DFT results

Nb2MgO6 (P42/mnm, No. 136), (100) surface, terminated by 3 O, with MgNb2 beneath, from the bulk band edges / r²SCAN / ionization potential: 7.97 eV
Rb2HgSnTe4 (I-42m), (101) surface, ending in half a plane of RbSn over Te, from the bulk band edges / r2SCAN+rVV10 / ionization potential: 4.59 eV
tetragonal Cu3YBa2O6, (101) surface, CuO-terminated, with Ba beneath, from the bulk band edges / r²SCAN / ionization potential: 3.66 eV
K2S3 (Cmc21, No. 36), (110) surface, K-terminated, with S and S beneath, from the bulk band edges / r2SCAN+rVV10 / ionization potential: 4.02 eV
C18H32MnN2O8P2 (P-1, No. 2), (001) surface, H-terminated, with CH4, C3H2 (out of C3H3), 2 H (out of H2N), PO (out of HPO) and O beneath, from the bulk band edges / HSE06 / ionization potential: 5.92 eV
WCuO4 (P-1, No. 2), (221) surface, terminated by 2 O, with CuO beneath, from the bulk band edges / r²SCAN / ionization potential: 7.57 eV
Bi2BaO4 (C2/m, No. 12), (201) surface, Bi-terminated, with O beneath, from the bulk band edges / r2SCAN+rVV10 / ionization potential: 4.59 eV
cubic BaCl2 (Fm-3m, No. 225), (331) surface, Cl-terminated, with Ba beneath, from the bulk band edges / HSE06 / ionization potential: 7.63 eV
Nb2MgO4 (Pbcm, No. 57), (010) surface, terminated by half a layer of Mg, with 2 O beneath, from the bulk band edges / r²SCAN / ionization potential: 2.90 eV
Sr2MnP3O11 (P21/c, No. 14), (001) surface, terminated by half a layer of O, with half a layer of O and P beneath, from the bulk band edges / r2SCAN+U / ionization potential: 7.79 eV
TaRhSr4O8 (Cmmm, No. 65), (110) surface, terminated by half a layer of Rh, with Sr beneath, from the bulk band edges / HSE06 / ionization potential: 3.82 eV
SnCa2SrTe4 (P2/m, No. 10), (10-1) surface, CaSnTe2-terminated, with SrCaTe2 beneath, from the bulk band edges / r2SCAN+rVV10 / ionization potential: 5.09 eV